When a sheet of 1T-HfS2 (P-3m1) (3 layers) is calculated with PBE0@PBE, the electron affinity χ is 4.5 eV. When a nanosheet of β-MgCl₂ (2L) is calculated with SevenNet-l3i5+D3(BJ) (machine-learned potential), the cleavage energy Ecl is 0.2 J/m². When Zr substituting for Ti in TiW2 (P-3m1) (1 in 9) is calculated with DFT-PBEsol, the substitution energy E_sub is 0.7 eV. We ran HSE06@PBE on AlInPAs (Cc, No. 9) and found that its calculated largest spacing between adjacent energy levels near the Fermi level is 2.074 eV and its calculated energy separation between the highest filled and lowest empty states is 2.074 eV.